r²SCAN run on Cs2CuAuBr6 (I4/mmm) finished: hole effective mass (harmonic mean over directions) = 0.310 mₑ
GGA-PBEsol run on LiBTiO4 (I-4) (remark: doubtful) finished: hole effective mass (harmonic mean over directions) = 4.231 mₑ
SCAN+rVV10 run on Ca₃BSbO₃ (#194) finished: hole effective mass (harmonic mean over directions) = 0.650 mₑ
r²SCAN run on HfNb₃Se₆ (#148) finished: hole effective mass (harmonic mean over directions) = 3.521 mₑ
r²SCAN run on BaInGeH (P3m1) finished: hole effective mass (harmonic mean over directions) = 0.118 mₑ
r²SCAN run on ordered Mg₀.₅Hg₀.₅Si₀.₅Ge₀.₅As₂ (#82) finished: hole effective mass (harmonic mean over directions) = 0.145 mₑ, maximum zone-centre vibrational frequency of the computational cell = 379.4 cm⁻¹, E_mix (ref. MgHgSi₂As₄ and MgHgGe₂As₄, both I-4) = -0.454 meV per atom
GGA-PBEsol run on NaBr3 (P-1) (remark: doubtful: it relaxed to a cell whose proportions differ from the given one's by over 8%) finished: hole effective mass (harmonic mean over directions) = 0.297 mₑ, Voigt–Reuss–Hill shear modulus = 4.64 GPa, Young's modulus (Voigt–Reuss–Hill average) = 11.76 GPa, VRH Poisson's ratio = 0.267, longitudinal sound velocity v_l (polycrystalline) = 2.101 km/s
GGA-PBEsol run on CaGa2O4 (Fd-3m) finished: hole effective mass (harmonic mean over directions) = 3.445 mₑ, Voigt–Reuss–Hill shear modulus = 40.83 GPa, Young's modulus (Voigt–Reuss–Hill average) = 112.7 GPa, C11 = 178.6 GPa, C12 = 146.8 GPa, C44 = 75.25 GPa
r2SCAN+D3(BJ) run on Sc₃VO₄Br₄ (#42) finished: hole effective mass (harmonic mean over directions) = 4.341 mₑ, maximum zone-centre vibrational frequency of the computational cell = 660.0 cm⁻¹, largest on-site spin moment = 1.643 μ_B, E_mix (ref. ScOBr and VOBr, both Pmmn) = 8.926 meV per atom
r2SCAN+D4 run on Ag2InAlSeS3 (P1) finished: hole effective mass (harmonic mean over directions) = 0.615 mₑ
GGA-PBEsol run on LuInOSe₂ (#129) (remark: doubtful) finished: hole effective mass (harmonic mean over directions) = 0.864 mₑ
r2SCAN+SOC run on AuInSTe (Cc) finished: hole effective mass (harmonic mean over directions) = 0.915 mₑ
TASK run on Pb5HgSe3Te3 (P3m1) finished: hole effective mass (harmonic mean over directions) = 0.287 mₑ
GGA-PBEsol run on ordered Sr₀.₇₅Ca₀.₂₅Cl₂ (#139) (remark: doubtful) finished: hole effective mass (harmonic mean over directions) = 0.986 mₑ
TASK run on SrYAgTe₃ (#63) finished: hole effective mass (harmonic mean over directions) = 0.408 mₑ
GGA-PBEsol run on LiAgSc₂Se₃Te (#1) (remark: doubtful) finished: hole effective mass (harmonic mean over directions) = 1.839 mₑ